Q: What does DFT (LDA) give for Al2NP (space group P3m1) (at 1.5 GPa)?
A: The a-axis lattice constant is 3.432 Å, the lattice constant c is 17.07 Å, the D_calc is 2.830 g/cm^3, the mean nearest-neighbour distance is 2.020 Å, the shortest N–neighbor distance in the first coordination shell is 1.861 Å and the first-shell N bond distance (max.) is 2.035 Å.